Task: estimate the PBE0-D3(BJ)//ωB97X-D3(BJ) result for gaseous RhI2 (name: rhodium diiodide) (remark: not checked against measurements; a ground state's spin is unsure).
Answer: vertical ionisation energy (VIE) 8.84 eV, adiabatic IE with rearrangement upon ionization 8.79 eV and adiabatic electron affinity Eea 3.40 eV

Task: estimate the r²SCAN on r²SCAN+rVV10 geometries result for a surface N atom (bonded to 3 Ta, and to Hf of the adsorbate; 0.7 Å above the adsorbate-free surface's top heavy atom) beside intact adsorbed HfCp(NMe2)3 on bare cubic TaN(100), distorted (coverage 0.65 per nm²) (remark: the thin slab distorts; the surface is metastable, as it has a lower form; a bond of the surface opens).
Answer: atoms-in-molecules (AIM) charge on N in the ground state -1.51 e and Bader atomic charge q(N) in the core-hole final state, hole charge counted -1.30 e

Q: What does r²SCAN-D4//ωB97X-D3(BJ) give for the gas-phase dissociation BMe2(OCH2CF3) → BMe2 + OCH2CF3 (remark: not checked against measurements)?
A: The bond dissociation energy at 0 K is 5.55 eV.

Q: What does PBEsol ΔSCF on r²SCAN+rVV10 geometries give for a C atom (in C2H5S; bonded to 3 H and C) of the adsorbed product of the step OH* + EtSH → SEt* + H2O on amorphous SiO2 with 4.1 OH per nm² (coverage 0.69 per nm²) (remark: not checked against measurements; one small patch, and a learned potential made the glass; the surface is metastable, as it has a lower form; the product may have lower forms)?
A: The C 1s CLS (reference: C bonded to 3 H and C in gas-phase C2H5SH) is -0.57 eV.